At the PBE0-D3(BJ)//ωB97X-D3(BJ) level, the gas-phase dissociation Mo(CO)2(NH3) → Mo(CO)(NH3) + CO (remark: not checked against measurements; a ground state's spin is unsure) shows a bond cleavage energy at 0 K of 1.94 eV.

At the r2SCAN-D4//ωB97X-D3(BJ) level, the dissociation of TeO2Cl into TeOCl and O in the gas phase (remark: not checked against measurements) shows a bond cleavage energy at 0 K of 2.54 eV.

At the B2GP-PLYP-D3(BJ)//ωB97X-D3(BJ) level, the gas-phase dissociation SeO3 → SeO2 + O (remark: not checked against measurements) shows a bond cleavage energy at 0 K of 1.93 eV.

At the B2GP-PLYP-D3(BJ)//ωB97X-D3(BJ) level, the dissociation of ClF5 into ClF4 and F in the gas phase (remark: not checked against measurements) shows a bond cleavage energy at 0 K of 1.61 eV.

According to PBE0-D3(BJ)//ωB97X-D3(BJ), the gas-phase dissociation Nb(NtBu)(NEt2) → Nb(NEt2) + NtBu (remark: not checked against measurements; a ground state's spin is unsure) has a bond cleavage energy at 0 K of 4.92 eV.

At the B2GP-PLYP-D3(BJ)//ωB97X-D3(BJ) level, the dissociation of RhCl2Br into RhCl2 and Br in the gas phase (remark: not checked against measurements; a ground state's spin is unsure) shows a bond cleavage energy at 0 K of 1.88 eV.

At the CCSD(T)//ωB97X-D3(BJ) level, the gas-phase dissociation CHCl2Br → CCl2Br + H (remark: not checked against measurements) shows a bond cleavage energy at 0 K of 3.97 eV.

According to PBE0-D3(BJ)//ωB97X-D3(BJ), the dissociation of C2H into C2 and H in the gas phase (parent molecule: ethynyl radical) (remark: not checked against measurements) has a bond cleavage energy at 0 K of 4.95 eV.

According to CCSD(T)//ωB97X-D3(BJ), IF → I + F (gas phase) (remark: not checked against measurements) has a bond cleavage energy at 0 K of 2.71 eV.

At the ωB97M-V//ωB97X-D3(BJ) level, the dissociation of InF2Br into InF2 and Br in the gas phase (remark: not checked against measurements) shows a bond cleavage energy at 0 K of 3.07 eV.

According to B2GP-PLYP-D3(BJ)//ωB97X-D3(BJ), the gas-phase dissociation Ta(NtBu)H2 → Ta(NtBu)H + H (remark: not checked against measurements; a ground state's spin is unsure; lacks the spin-orbit correction) has a bond cleavage energy at 0 K of 3.30 eV.

At the CCSD(T)//ωB97X-D3(BJ) level, the dissociation of SiFI3 into SiFI2 and I in the gas phase (remark: not checked against measurements) shows a bond cleavage energy at 0 K of 2.94 eV.

At the r2SCAN-D4//ωB97X-D3(BJ) level, the gas-phase dissociation CuF(vtms) → CuF + SiMe3(vinyl) (vtms: vinyltrimethylsilane) (remark: not checked against measurements) shows a bond cleavage energy at 0 K of 2.43 eV.

At the ωB97M-V//ωB97X-D3(BJ) level, the gas-phase dissociation TaCl3(OiPr) → TaCl3 + OiPr (remark: not checked against measurements; a ground state's spin is unsure; spin-contaminated) shows a bond cleavage energy at 0 K of 4.54 eV.

At the B2GP-PLYP-D3(BJ)//ωB97X-D3(BJ) level, the dissociation of CuF2 into CuF and F in the gas phase (remark: not checked against measurements) shows a bond cleavage energy at 0 K of 3.29 eV.

At the CCSD(T)//ωB97X-D3(BJ) level, the dissociation of HfHCl into HfH and Cl in the gas phase (remark: not checked against measurements) shows a bond cleavage energy at 0 K of 5.12 eV.

According to ωB97M-V//ωB97X-D3(BJ), the gas-phase dissociation SiF(OMe)2 → Si(OMe)2 + F (remark: not checked against measurements) has a bond cleavage energy at 0 K of 4.35 eV.

According to r2SCAN-D4//ωB97X-D3(BJ), the gas-phase dissociation AlH2(vinyl) → AlH(vinyl) + H (remark: not checked against measurements) has a bond cleavage energy at 0 K of 3.45 eV.

According to PBE0-D3(BJ)//ωB97X-D3(BJ), the gas-phase dissociation Ni(OH)(Me-amd) → Ni(OH) + Me-amd (Me-amd: N,N'-dimethylacetamidinato) (remark: not checked against measurements) has a bond cleavage energy at 0 K of 3.65 eV.

At the ωB97M-V//ωB97X-D3(BJ) level, the dissociation of HfF2Cl2 into HfFCl2 and F in the gas phase (remark: not checked against measurements) shows a bond cleavage energy at 0 K of 6.88 eV.

According to r2SCAN-D4//ωB97X-D3(BJ), the gas-phase dissociation GaCpMe2 → GaMe2 + Cp (remark: not checked against measurements) has a bond cleavage energy at 0 K of 2.83 eV.

According to ωB97M-V//ωB97X-D3(BJ), the gas-phase dissociation Ge(vinyl)4 → Ge(vinyl)3 + C2H3 (remark: not checked against measurements) has a bond cleavage energy at 0 K of 3.66 eV.

According to ωB97M-V//ωB97X-D3(BJ), the gas-phase dissociation PH2Et → PH2 + C2H5 (remark: not checked against measurements) has a bond cleavage energy at 0 K of 2.97 eV.

According to r2SCAN-D4//ωB97X-D3(BJ), the gas-phase dissociation SiMe2(vinyl) → SiMe(vinyl) + CH3 (remark: not checked against measurements) has a bond cleavage energy at 0 K of 2.77 eV.

According to PBE0-D3(BJ)//ωB97X-D3(BJ), the dissociation of OsH4 into OsH3 and H in the gas phase (remark: not checked against measurements) has a bond cleavage energy at 0 K of 2.89 eV.

At the B2GP-PLYP-D3(BJ)//ωB97X-D3(BJ) level, the gas-phase dissociation C3F8 → i-C3F7 + F (parent molecule: octafluoropropane) (remark: not checked against measurements) shows a bond cleavage energy at 0 K of 4.88 eV.

According to r2SCAN-D4//ωB97X-D3(BJ), the dissociation of SiF(OSiH3) into Si(OSiH3) and F in the gas phase (remark: not checked against measurements) has a bond cleavage energy at 0 K of 6.46 eV.

According to B2GP-PLYP-D3(BJ)//ωB97X-D3(BJ), the gas-phase dissociation NbF4(NHMe) → NbF3(NHMe) + F (remark: not checked against measurements) has a bond cleavage energy at 0 K of 5.42 eV.

At the PBE0-D3(BJ)//ωB97X-D3(BJ) level, the gas-phase dissociation MoO2Cl(NMe2) → MoO2Cl + NMe2 (remark: not checked against measurements) shows a bond cleavage energy at 0 K of 3.61 eV.

At the B2GP-PLYP-D3(BJ)//ωB97X-D3(BJ) level, the gas-phase dissociation Hf(O)H2 → HfH2 + O (remark: not checked against measurements) shows a bond cleavage energy at 0 K of 8.05 eV.

At the r2SCAN-D4//ωB97X-D3(BJ) level, the gas-phase dissociation HfCl(NH3) → Hf(NH3) + Cl (remark: not checked against measurements) shows a bond cleavage energy at 0 K of 5.59 eV.

According to r2SCAN-D4//ωB97X-D3(BJ), the gas-phase dissociation AlMe2Ph → AlMePh + CH3 (remark: not checked against measurements) has a bond cleavage energy at 0 K of 3.30 eV.